Calculated properties

At the r2SCAN+rVV10 level, triclinic C18H14F4N2O2 [#2] shows an E(VB) − E(VB−1) of 0.87 eV.
According to r2SCAN, GeSe [R3m] has an E(VB) − E(VB−1) of 2.05 eV.
According to r2SCAN+rVV10, rhombohedral ZnFr4As2 [#166] has an E(VB) − E(VB−1) of 0.28 eV.
According to r2SCAN, hexagonal V6Ca10O25 [#174] has an E(VB) − E(VB−1) of 0.18 eV.
At the r2SCAN+rVV10 level, Ba2SiSe2S2 [P21/m] shows an E(VB) − E(VB−1) of 0.16 eV.
At the r2SCAN level, monoclinic Al2Ge2O7 [#15] shows an E(VB) − E(VB−1) of 0.00 eV.
At the r2SCAN level, hexagonal NdP3O9·3H2O [#174] shows an E(VB) − E(VB−1) of 0.09 eV.
At the r2SCAN+rVV10 level, monoclinic CaFrPS4 [#11] shows an E(VB) − E(VB−1) of 0.11 eV.
At the r2SCAN+rVV10 level, monoclinic InRb5Br6 [#12] shows an E(VB) − E(VB−1) of 1.26 eV.
According to r2SCAN+rVV10, orthorhombic YLaSe3 [#59] has an E(VB) − E(VB−1) of 0.01 eV.
At the r2SCAN level, orthorhombic GaY3O6 [#36] shows an E(VB) − E(VB−1) of 0.10 eV.
At the r2SCAN level, orthorhombic CaBi2Ta2O9 (calcium bismuth tantalate) [#36] shows an E(VB) − E(VB−1) of 0.00 eV.
At the r2SCAN level, monoclinic Li6NICl2 [#12] shows an E(VB) − E(VB−1) of 0.00 eV.
According to r2SCAN, orthorhombic Na3La2B3O9 [#38] has an E(VB) − E(VB−1) of 0.05 eV.
At the r2SCAN+rVV10 level, orthorhombic Au2CsPS4 [#23] shows an E(VB) − E(VB−1) of 0.37 eV.
At the r2SCAN+rVV10 level, monoclinic C18H17N3O [#4] shows an E(VB) − E(VB−1) of 0.00 eV.
At the r2SCAN+rVV10 level, monoclinic AgBaBSe3 [#12] shows an E(VB) − E(VB−1) of 0.05 eV.
According to r2SCAN+rVV10, monoclinic ThCaLi2Te4 [#10] has an E(VB) − E(VB−1) of 0.11 eV.
According to r2SCAN+rVV10, YAgCdCl6 [P-31c] has an E(VB) − E(VB−1) of 0.00 eV.
At the r2SCAN+rVV10 level, monoclinic CdCl2·2H2O [#12] shows an E(VB) − E(VB−1) of 0.45 eV.
At the r2SCAN+rVV10 level, C4H5AgN2 [P21/c] shows an E(VB) − E(VB−1) of 0.00 eV.
According to r2SCAN, orthorhombic PtLi2PoO6 [#34] has an E(VB) − E(VB−1) of 0.00 eV.
According to r2SCAN, hexagonal Y4SrSi3O13 [#173] has an E(VB) − E(VB−1) of 0.32 eV.
At the r2SCAN+rVV10 level, monoclinic BiLaK2S4 [#10] shows an E(VB) − E(VB−1) of 0.43 eV.
According to r2SCAN+rVV10, monoclinic C14H10Br2Cu2N4 [#15] has an E(VB) − E(VB−1) of 0.00 eV.
At the r2SCAN level, monoclinic KScP2O7 (potassium scandium pyrophosphate) [#14] shows an E(VB) − E(VB−1) of 0.00 eV.
At the r2SCAN+rVV10 level, monoclinic Ca5GeSe6 [#12] shows an E(VB) − E(VB−1) of 0.28 eV.
According to r2SCAN+rVV10, orthorhombic TlRbSe3 [#36] has an E(VB) − E(VB−1) of 0.37 eV.
According to r2SCAN, tetragonal NaRa4CuO10C2 [#121] has an E(VB) − E(VB−1) of 0.19 eV.
According to r2SCAN+rVV10, monoclinic Sc5KSe8 [#12] has an E(VB) − E(VB−1) of 0.00 eV.
According to r2SCAN+rVV10, monoclinic HoLa2K3Te6 [#12] has an E(VB) − E(VB−1) of 0.00 eV.
According to r2SCAN+rVV10, monoclinic C15H14ClN5O4 [#15] has an E(VB) − E(VB−1) of 0.00 eV.